formula	case	functional	remark	shortest tungsten-silicon distance [Å]	shortest tungsten-titanium distance [Å]	Bader partial charge on the W solute [e]	GB expansion along the plane normal, referenced to the clean GB [Å]
W substituting for Ti at the (131) twin boundary in C54 TiSi2	1.37 solute atoms per nm², with a the shortest axis and c the longest	DFT-r2SCAN	the solute's site lies off the boundary plane	2.55	3.15	0.16	-0.02